Simulation summary

* Al<sub>2</sub>NiLu(001) in Cmcm, No. 63, 16.9 Å thick: DFT-HSE06 (remark: doubtful: it includes the strain energy of another functional's geometry) surface energy per unit area 1.98 J/m^2
* Ru<sub>2</sub>MgCaO<sub>6</sub> in P312, No. 149: N12 (remark: not the ground state) cell volume per atom 11.9 A^3/atom
* stibnite antimony(III) sulfide in Pnma, No. 62, 2D sheet, number of layers: 2: rev-vdW-DF2 ionization potential (IP) 5.58 eV
* RhSbSe<sub>4</sub>, point defect P<sub>Se</sub> (next to 1 Rh and 2 Sb) in a sheet, substitution level 1/24: DFT-r2SCAN theoretical largest E<sub>g</sub> near the Fermi energy 0.487 eV, theoretical highest occupied to lowest unoccupied eigenvalue gap 0.306 eV
* CrTi<sub>2</sub>CN<sub>2</sub> in I4mm, No. 107, point defect N<sub>i</sub><sup>0</sup>, 30 atoms/cell: r2SCAN+rVV10 (remark: not the ground state) N(E) within ~0.4 eV of E<sub>F</sub> 0.232 states/eV per atom, spin polarisation near the Fermi level -22.23 %, net spin magnetic moment per cell 12.21 μ_B, maximum site-projected spin moment 2.340 μ_B
* Mo<sub>6</sub>NbTaTi in Fmm2, No. 42, point defect Hf<sub>Nb</sub>, substitution level 1/4: optB88-vdW N(E) within ~0.4 eV of E<sub>F</sub> 0.753 states/eV per atom
* NbMo<sub>2</sub>TiTe<sub>3</sub>Se<sub>5</sub> in Pm, No. 6: mBEEF (remark: doubtful: it includes the strain energy of another functional's geometry) ΔE<sub>mix</sub> vs. Pmm2 TiMo<sub>2</sub>NbSe<sub>8</sub> and Pmm2 TiMo<sub>2</sub>NbTe<sub>8</sub> 9.927 meV atom⁻¹
* NbLi<sub>2</sub>O<sub>3</sub> in C2/m, No. 12, vanadium substituting for Nb, substitution level 1/6: DFT-HSE06 theoretical largest E<sub>g</sub> near the Fermi energy 1.935 eV, theoretical highest occupied to lowest unoccupied eigenvalue gap 1.802 eV, net spin magnetic moment per cell 2 μ_B
* HgAg<sub>2</sub>GeSOTe<sub>2</sub> in P1, No. 1: DFT-PBEsol θ<sub>D</sub> from the mean sound velocity 141.6 K
* TlOCl, S substituting for Cl in a sheet, 1 in 8: r2SCAN+rVV10 net spin magnetic moment per cell 1 μ_B, maximum site-projected spin moment 0.779 μ_B
* Al<sub>4</sub>InAg<sub>3</sub>La<sub>2</sub> in P-4m2, No. 115: TM N(E) within ~0.4 eV of E<sub>F</sub> 0.468 states/eV per atom
* AsSe<sub>2</sub> in C2/m, No. 12, point defect S<sub>Se</sub> (site 3 of 4), substitution level 1/24: rVV10 ΔE<sub>sub</sub> -0.12 eV
* ZnMoZrHf in P4mm, No. 99, vanadium substituting for Zr, substitution level 1/8: DFT-r2SCAN a-axis lattice constant 3.372 Å, c-axis lattice parameter 6.377 Å, doped-site bond distance d<sub>avg</sub>, averaged over the 14 nearest neighbours 3.001 Å, change in average atomic volume -1.552 %
* Zn<sub>3</sub>Zr<sub>4</sub>Hf in P4/mmm, No. 123, point defect Nb<sub>Zr</sub> (next to 4 Hf, 4 Zn and 4 Zr), substitution level 1/16: r2SCAN+SOC (remark: doubtful: it includes the strain energy of another functional's geometry) ΔE<sub>sub</sub> 0.56 eV
* FrPbBi in Imm2, (010) surface, 7.2 Å film: DFT-HSE06 ionization potential (IP) 3.51 eV
* In<sub>5</sub>P<sub>2</sub>Sb<sub>3</sub>(010) in Immm, No. 71, 11.5 Å thick: DFT-r2SCAN work function Φ 4.41 eV